A dilute Cu dopant in Ti₃B₄ (Immm) was studied in DFT-r2SCAN (remark: it replaces B; with a chemical potential of -1.59 eV for the replaced atom), where its ΔH_sol (elemental solute reference) equals 1.95 eV.
A dilute Zn solute in Mn3IrGe (P213) was studied in DFT-r2SCAN (remark: it replaces Mn; with a chemical potential of -0.2 eV for the replaced atom), where its ΔH_sol (elemental solute reference) equals 0.00 eV.
A dilute Cu dopant in Pd₂NiTe₂ (Ibam) was studied in DFT-r2SCAN (remark: it replaces Pd; with a chemical potential of -0.42 eV for the replaced atom), where its ΔH_sol (elemental solute reference) equals 0.45 eV.
A dilute As dopant in GaTi₂C MAX phase (P6₃/mmc) was studied in DFT-r2SCAN (remark: it replaces Ga; with a chemical potential of -0.89 eV for the replaced atom), where its ΔH_sol (elemental solute reference) equals -1.84 eV.
Within DFT-r2SCAN, a dilute B solute on Si's site in tetragonal WSi2 (I4/mmm) (remark: with a chemical potential of -0.46 eV for the replaced atom) is found to have a ΔH_sol (elemental solute reference) of 1.03 eV.
Within DFT-r2SCAN, a dilute Mn dopant in Cu3Au-type InSc₃ (remark: it replaces In; with a chemical potential of -1.46 eV for the replaced atom) is found to have a ΔH_sol (elemental solute reference) of 0.10 eV.
Within DFT-r2SCAN, a dilute Sc dopant in GaHf₂ (I4/mcm) (remark: it replaces Hf; with a chemical potential of -0.09 eV for the replaced atom) is found to have a ΔH_sol (elemental solute reference) of 0.26 eV.
A dilute La solute in L10 NiPt (P4/mmm) was studied in DFT-r2SCAN (remark: it replaces Ni; with a chemical potential of -0.16 eV for the replaced atom), where its ΔH_sol (elemental solute reference) equals -0.05 eV.
A dilute Cu solute in ErP (Fm-3m) was studied in DFT-r2SCAN (remark: it replaces P; with a chemical potential of -3.74 eV for the replaced atom), where its ΔH_sol (elemental solute reference) equals 0.00 eV.
A dilute Al solute in ErMnNi4 (F-43m) was studied in DFT-r2SCAN (remark: it replaces Mn; with a chemical potential of -0.41 eV for the replaced atom), where its ΔH_sol (elemental solute reference) equals -0.92 eV.
A dilute P dopant in TiDyGe (P4/nmm) was studied in DFT-r2SCAN (remark: it replaces Ge; with a chemical potential of -2.39 eV for the replaced atom), where its ΔH_sol (elemental solute reference) equals -3.62 eV.
A dilute Hf solute in FeSi2 (P4/mmm) was studied in DFT-r2SCAN (remark: it replaces Si; with a chemical potential of -0.09 eV for the replaced atom), where its ΔH_sol (elemental solute reference) equals 0.85 eV.